First-principles data

crystal	symmetry	system	theory	remark	result
In₃GaN₄	P4̄3m	-	LDA	doubtful: it includes the strain energy of another functional's geometry	alloy formation enthalpy from the F4̄3m parent compounds GaN and InN 24.10 meV atom⁻¹
LaAlOTe₂	Pca2₁	-	PBEsol	-	highest Gamma-point phonon wavenumber of the calculated cell 472.0 1/cm; hole effective mass m_h* harmonically averaged over directions 0.392 m0
Sc₂CoIn	P4/mmm	-1.5% biaxial strain parallel to (100), zero out-of-plane strain	r2SCAN	without LO-TO splitting	maximum zone-center phonon frequency (no LO-TO splitting) 276 1/cm
Cs2RbScF6	Fm-3m	on the lattice of Cs2RbAlF6	r2SCAN	-	total (electronic + ionic) dielectric constant 7.9
Al₃B₂As₅	R3m	-	SCAN	doubtful: it includes the strain energy of another functional's geometry	ΔH_f -0.19 eV per atom
Ga₂Al₃S₈	C2/m	-	HSE06	-	mean atomic volume 18.6 A^3/atom
Ca2GeSiN4	I-4	-	PBEsol	-	elastic tensor component C13 99.74 GPa; elastic tensor component C33 119.4 GPa; elastic tensor component C44 96.29 GPa; Poisson's ratio from the Hill-averaged bulk and shear moduli 0.286; v_L (polycrystal) 7.429 km s⁻¹; polycrystalline transverse sound velocity 4.068 km s⁻¹
Ti₃SnO₈	Immm	-	PET-MAD-S 1.6 (machine-learned potential)	-	mean atomic volume 10.8 A^3/atom
Li₂SrSnTe₄	I4̄2m	-	BLYP	doubtful: it relaxed to a cell whose proportions differ from the given one's by over 8%	mean atomic volume 36.0 A^3/atom
Cd5SSe4	R3m	-	MGGAC	-	electron effective mass 0.16 m0
La₃YO₆	Cm	-	r2SCAN	-	highest Gamma-point phonon wavenumber of the calculated cell 546.4 1/cm; alloy formation enthalpy from the C2/m parent compounds Y₂O₃ and La₂O₃ 19.90 meV atom⁻¹
Mg₃Y	Pm3̄m	-	PBEsol	-	frequency of the lowest Γ-point optical mode (negative values denote imaginary frequencies) 160.2 1/cm
NbAsP	C2/m	+1.2% shear strain between [001] and [010]	SevenNet-0 (machine-learned potential)	-	strain energy 0.325 meV atom⁻¹; shearing stress (τ) 0.501 GPa
WGe₂	I4/mmm	-	LDA	-	mean atomic volume 14.6 A^3/atom
LaAlF₆	Fm3̄m	-	PBEsol	-	incompressibility 86 GPa
TiAlGe	P6̄2m	-	PBEsol	-	elastic tensor component C13 81.84 GPa; elastic tensor component C33 174.8 GPa; elastic tensor component C44 36.37 GPa; largest single-site spin moment (m_max) 0.131 μ_B; Poisson's ratio from the Hill-averaged bulk and shear moduli 0.393; v_L (polycrystal) 5.487 km s⁻¹
FePt2Ni	P4/mmm	-2.25% uniaxial strain along [001]	EAM (force field)	-	mean atomic volume 12.7 A^3/atom
LuC₃O₆H₃	R3m	-	PBEsol	-	total (electronic + ionic) dielectric constant 7.7
Al3GaS4F4	P3m1	-	PET-MAD-S 1.6+D3(BJ) (machine-learned potential)	-	incompressibility 38 GPa
TaPd	P4/mmm	-	r2SCAN	-	elastic-constant Debye temperature T_D 304.3 K
ZrTi₃Ag₄In₄	P4̄3m	-	HSE06	-	highest Gamma-point phonon wavenumber of the calculated cell 214.7 1/cm; alloy formation enthalpy from the F4̄3m parent compounds ZrAgIn and TiAgIn 8.469 meV atom⁻¹
Mg2Hg4SeS5	Cm	-	rSCAN	doubtful: it includes the strain energy of another functional's geometry	ΔH_f -0.67 eV per atom
SrBiBS₄	C2/m	(100)-plane biaxial strain: +2.4%	r2SCAN	-	frequency of the lowest Γ-point optical mode (negative values denote imaginary frequencies) -33.04 1/cm; one-third of the trace of the high-frequency dielectric tensor 5.896; directionally averaged long-wavelength refractive index 2.428
WAgNi₄	F4̄3m	-	LDA	-	ΔH_f 0.08 eV per atom
SrHg3Ga	I4mm	-1.5% uniaxial strain along [100]	PBEsol	-	frequency of the lowest Γ-point optical mode (negative values denote imaginary frequencies) 26.52 1/cm
InAl₂PN₂	P3m1	-	r2SCAN	-	frequency of the lowest Γ-point optical mode (negative values denote imaginary frequencies) 88.33 1/cm
Hg₄S₃Te	Amm2	-	Stillinger-Weber (force field)	-	frequency of the lowest Γ-point optical mode (negative values denote imaginary frequencies) 45.47 1/cm
RbKAuP	P2₁/m	-	PET-OMat-S (machine-learned potential)	-	incompressibility 20 GPa
In4PAsSb2	Cm	-	PBEsol	-	polycrystalline transverse sound velocity 2.054 km s⁻¹; elastic-constant Debye temperature T_D 218.3 K
Sr4SnSe5	R-3m	-	HSE06	-	frequency of the lowest Γ-point optical mode (negative values denote imaginary frequencies) 28.26 1/cm
FrCdCl3	P63/mmc	-	PBEsol	without LO-TO splitting	maximum zone-center phonon frequency (no LO-TO splitting) 246 1/cm
SnSH2	Cm	on the lattice of GeSH2	rVV10	-	mean nearest-neighbor separation 1.662 Å; mean bond length between the Sn site and its 3 nearest neighbours 2.573 Å